Simulation summary

DD-PBE0 on HSE06 geometries predicts that Ta on Zr's site next to interstitial H in monoclinic ZrO2 (space group P21/c) (charge +1, spin 1/2, about C1 symmetry, nucleus: Zr with 7 O at 2.05 to 2.28 Å, 3.43 Å from the atom with the most spin) (remark: not checked against measurements; this charge is never the stable one) has a CQ(⁹¹Zr) of -25.3 MHz.